We ran LAK on r2SCAN geometries on Zn$_2$SnO$_4$ (P$_{4122}$) doped with 3.1×10^21 cm^-3 W on Sn sites (25% substitution) (periodic array of neutral dopants, at the undoped r2SCAN lattice, no spin-orbit coupling) (remark: not checked against measurements; dopant states pin the Fermi level, so the carrier count is an estimate) and found that its folding-corrected conduction band slope dE/dk relative to the undoped band's, at the energy one electron per dopant would fill up to is 0.97, its Bloch spectral weight of the unfolded CB where E$_F$ would lie if each dopant donated one electron is 88 %, its projection of the conduction band onto W atoms at the Fermi energy for one electron per dopant atom is 4.2 % and its host CB weight on the substitution site before doping (at E$_F$ for one electron per dopant) is 5.7 %.

When bulk ZnTe (F-43m) in which 1.56% of the tellurium sites are occupied by iodine (impurity density 2.8×10²⁰ cm⁻³) (periodic array of neutral dopants, at the undoped r2SCAN+rVV10 lattice, no spin-orbit coupling) is calculated with TASK on r2SCAN geometries (remark: not checked against measurements), the band velocity at E$_F$ normalised to the undoped value after correction for band folding by the dopant array is 0.98, the unfolded spectral weight at the Fermi level is 98 %, the I-projected weight of the band at E$_F$ is 1.3 % and the fraction of the band on the replaced host atom prior to doping, at the Fermi surface is 0.7 %.